Calculated properties

A carbon interstitial defect in orthorhombic germanium monoselenide was studied in DD-RSH-CAM (remark: a lower state may be missing; not converged with the cell's size; this method missed its lab check), where its (0/2−) charge transition level above the VBM equals 0.55 eV and its (0/2−) charge transition level below the CBM equals 0.74 eV.
the aqueous conversion of [TiCl2(H2O)4]²⁺ (octahedral, singlet) to [TiCl2(H2O)5]²⁺ (pentagonal bipyramidal, singlet) (balanced by liquid water) was studied in ωB97M-V/SMD//B3LYP-D4 with no outer waters (remark: not checked against measurements), where its ΔG° at 25 °C equals 25.1 kJ mol⁻¹.
SiH<sub>2</sub>I<sub>2</sub> adsorbed on Ni-terminated δ-Ni<sub>2</sub>Si(100) (axes b < a < c) was studied in RPBE//rev-vdW-DF2 (remark: the same calculation in rev-vdW-DF2 missed its lab check; an adsorbate has partly split; some starts fell apart, so it may be short-lived), where its surface binding energy of the adsorbate, E<sub>b</sub> (negative if bound) equals -1.35 eV and its formation energy referenced to gas-phase HI, SiH<sub>4</sub> and H<sub>2</sub> equals -2.57 eV.
The etch step (*Si)2(*SiBr)SiBr → the surface without it + SiBr2(g) (SiBr2 leaving, with its neighbour's Br; once the site has reacted with 1 Br2) on bare Si(100) with tilted surface dimers in a p(2×2) arrangement (surface area of 1.18 nm² per cell) was studied in r2SCAN+rVV10 (remark: this method missed its lab check on desorption; for the first to leave a perfect terrace), where its overall reaction energy to the desorbed products equals 5.48 eV and its energy to desorb the gaseous product equals 2.79 eV.
the gas-phase ion-pair formation e⁻ + GeMe3(tBu) → GeMe3⁻ + tBu⁺ + e⁻ was studied in PBE0-D3(BJ)//ωB97X-D3(BJ) (remark: not checked against measurements), where its thermochemical threshold at 0 K equals 8.54 eV.
An O atom (bonded to 2 Ga and 1 Zn; 3.48 Å from the defect) at interstitial H (charge -1; as a hydroxyl; nearest metals Zn at 2.3 Å, Zn at 2.4 Å, Ga at 2.5 Å, In at 2.7 Å and In at 3.0 Å) in amorphous phase of In-Ga-Zn-O with 1:2:1 cation stoichiometry was studied in LAK on r2SCAN geometries (remark: such values missed their lab check; a learned potential made the glass; metals trap two of the electrons, and in HSE06 such forms are almost never as stable as charge +1), where its C_Q (e²qQ/h) of ¹⁷O equals 4.94 MHz.
A magnesium substitutional on aluminum in θ-aluminium oxide (ground-state structure at each charge state q) was studied in HSE06 (remark: the supercell may bias an open shell's anisotropy; not checked against measurements), where its biaxial strain coefficient of the formation energy, (001) plane, tensile strain positive, charge state q = 0 equals -123 meV/% and its ∂E<sub>form</sub>/∂ε for [100] uniaxial loading with free lateral relaxation, tensile strain positive, charge 0 equals -25 meV/%.
Within transition-state theory on HSE06-D3(BJ)//r2SCAN+rVV10, the reaction nPrCOOH → C4H7O2* + H* (by O-H scission, opening one of the surface's Si-N bonds; nPrCOOH = butanoic acid) on amorphous Si3N4 with 4.3 NH2 and 4.3 NH per nm² (1.16 nm² cell, gas at 10 Pa) (remark: r2SCAN+rVV10 missed its lab check on sticking probabilities; its edge-sharing tetrahedra may be unusually reactive; one patch of a glass that a learned potential made; the product can fall back, so it assumes a further step that takes 1 s; the slab has a lower form; with estimated vibrations) is found to have a log10 of the site-normalized net reaction rate in s⁻¹ at 150 °C, with competing channels neglected of -1.4, a log10 of the site-normalized net reaction rate in s⁻¹ at 250 °C, with competing channels neglected of -3.7, a log10 of the site-normalized net reaction rate in s⁻¹ at 350 °C, with competing channels neglected of -5.4 and a log10 of the site-normalized net reaction rate in s⁻¹ at 450 °C, with competing channels neglected of -6.5.
A lead substitutional on germanium in zincblende Ge<sub>0.5</sub>Si<sub>0.5</sub> (modeled as ordered, uncharged defect) was studied in r2SCAN + T-matrix (remark: not checked against measurements; the real, disordered material conducts heat much less well), where its phonon-scattering resonance frequency f<sub>res</sub> equals 1.9 THz.
gaseous ReO(NH2) (name: amidooxorhenium) was studied in ωB97M-V//ωB97X-D3(BJ) (remark: not checked against measurements), where its vertical IE equals 8.12 eV, its IP_ad equals 8.08 eV and its EA_vert equals 1.15 eV.
Within ωB97X-D3(BJ), gaseous Ir(MeCp)(chd) (name: (1,3-cyclohexadiene)(methylcyclopentadienyl)iridium) is found to have a zero point energy (ZPE) of 6.526 eV.
gaseous RhHCl2 (name: dichlorohydridorhodium) was studied in ωB97X-D3(BJ) (remark: a ground state's spin is unsure), where its R_Rh–H equals 1.510 Å, its centre-to-ligand Rh–Cl distance equals 2.195 Å, its angle subtended at Rh by two Cl atoms equals 177 °, its smallest Cl–Rh–H valence angle equals 87 ° and its widest Cl–Rh–H angle equals 97 °.
the CH<sub>2</sub>CH<sub>2</sub>CH<sub>2</sub>CHCH ring adsorbed on Mo(111) was studied in detailed balance with unit sticking on r2SCAN+rVV10//rev-vdW-DF2 (remark: the same calculation in rev-vdW-DF2 missed its lab check on binding energies), where its desorption rate constant at 200 °C, log10(k/s⁻¹) equals -3.1, its desorption rate constant at 300 °C, log10(k/s⁻¹) equals 0.6 and its desorption rate constant at 400 °C, log10(k/s⁻¹) equals 3.1.
Within transition-state theory with Eckart tunneling on r2SCAN-D4//ωB97X-D3(BJ), the gas-phase reaction CH3C(O)OH + SiH(NH2)3 → H2 + Si(NH2)3(OC(O)(CH3)) (second reactant: a molecular model of a hydride on nitride; surface modeled: silicon nitride) (remark: not checked against measurements) is found to have a log10 of the bimolecular rate constant in cm³/(molecule·s) at 100 °C (high-pressure limit) of -23.8, a log10 of the bimolecular rate constant in cm³/(molecule·s) at 200 °C (high-pressure limit) of -22.1, a log10 of the bimolecular rate constant in cm³/(molecule·s) at 300 °C (high-pressure limit) of -21.0 and a log10 of the bimolecular rate constant in cm³/(molecule·s) at 400 °C (high-pressure limit) of -20.2.
The etch step PF3(g) → F (on 3 Sr and 1 Ti) + PF2 (on 1 O and 2 Sr) (PF3 breaking its P-F bond) on pristine SrO-terminated (001) facet of SrTiO<sub>3</sub> in its tetragonal phase (surface area of 1.21 nm² per cell) was studied in r2SCAN+rVV10 (remark: not checked against measurements; the path starts from an adduct; the saddle covers only a later part of the step; the saddle covers only part of the step; the saddle may be that of another motion), where its activation barrier in the reverse direction equals 0.34 eV.
Within ωB97M-V/C-PCM//B3LYP-D4, the aqueous reaction HfF<sub>3</sub>-OSi(OH)<sub>3</sub> + HCl (Hf–O cleavage, Hf silicate cluster model) (1 M pre-complexed etchant, +3 explicit H2O, new metal-ligand bond forms first) (remark: this method missed its lab check; the metal has fewer neighbors than in many solids, so may react far more easily than its film; the metal may hold too few waters; ωB97M-V's barriers on metals are below measured ones; forms with a further bridge, which can be much lower, were left out) is found to have a ΔG‡ at 25 °C (maximum rise in G from the reactants or any prior minimum) of 32.3 kJ mol⁻¹ and a common logarithm of the transition-state theory (TST) rate per bond per second with 1 molar pre-associated etchant at 25 °C of 7.1.
Within r2SCAN with HSE06 band edges, a lithium interstitial defect in fluorite calcium difluoride (under the most favourable growth conditions for the dopant, Δμ_Li = 0 eV relative to the elemental phase) (remark: a lower state may be missing; not checked against measurements) is found to have a formation energy (charge +1, Fermi level at VBM) of -6.03 eV and a formation energy with the Fermi level at midgap of -1.31 eV.
Within r2SCAN-D4//ωB97X-D3(BJ), the gas-phase dissociation Ge(NMe2)4 → Ge(NMe2)3 + NMe2 (remark: not checked against measurements) is found to have a bond strength (BDE, 0 K) of 2.66 eV.
Within LAK on r2SCAN geometries, an In atom (neighbours O at 2.04, 2.11, 2.12, 2.27 and 2.40 Å; nearest metal Zn at 3.27 Å; 5.8 Å from the defect) at an O vacancy (charge +1; the missing O was bonded to 1 In and 3 Zn; nearest metals In at 1.8 Å, Zn at 1.9 Å, Zn at 2.2 Å, Zn at 2.6 Å and Zn at 3.3 Å) in amorphous In-Zn-O with In:Zn = 1:1 (remark: not checked against measurements; a learned potential made the glass; it may ionize in a larger cell; the isotropic part lacks core polarization; this form is never the stable one in HSE06) is found to have a ¹¹⁵In isotropic hyperfine coupling constant of 49.8 MHz, a smallest-magnitude eigenvalue of the In-115 hyperfine matrix of 49.0 MHz, a principal value of A(¹¹⁵In) with the second-largest magnitude of 49.0 MHz and a largest-magnitude principal value of the ¹¹⁵In hyperfine tensor of 51.4 MHz.
Within PBE0-D3(BJ)//ωB97X-D3(BJ), the gas-phase dissociation ZnMe(NiPr2) → Zn(NiPr2) + CH3 (remark: not checked against measurements) is found to have a bond strength (BDE, 0 K) of 3.18 eV.
Within rev-vdW-DF2//r2SCAN+rVV10, the reaction Ti(HCOO)4* + 4 H* (on O) → Ti vacancy holding 4 H + Ti(HCOO)4(g) at a top Ti atom (originally bonded to 5 O) on bare rutile-phase TiO<sub>2</sub>(110) slab (surface area of 1.15 nm² per cell) (remark: not checked against measurements; a state may be metastable; sensitive to the slab's thickness) is found to have a desorption energy of the etching product of 3.06 eV.
Within PBE0-D3(BJ)//ωB97X-D3(BJ), the gas-phase dissociative electron attachment e⁻ + Al(NMe2) → Al + NMe2⁻ (remark: not checked against measurements) is found to have a thermochemical threshold at 0 K of 3.20 eV.
RuCp2 adsorbed on TiN(111), with a full layer of NH in the places of the next N (adsorbed as the whole molecule, 1.08 per square nanometre) was studied in r2SCAN+rVV10 (remark: an idealized termination), where its adsorbate net charge from Bader analysis equals 0.00 e and its adsorbate-induced work-function shift, Δφ equals -0.03 eV.
the gas-phase DEA channel C<sub>3</sub>F<sub>8</sub> + e⁻ → C<sub>2</sub>F<sub>5</sub>⁻ + CF<sub>3</sub> (parent molecule: octafluoropropane) was studied in B2GP-PLYP-D3(BJ)//ωB97X-D3(BJ) (remark: not checked against measurements), where its thermochemical threshold at 0 K equals 2.01 eV.